Calculations on Zr3Ti3Ga2 (space group P-6m2) with MACE-MPA-0 (machine-learned potential) yield a bulk modulus of 120 GPa.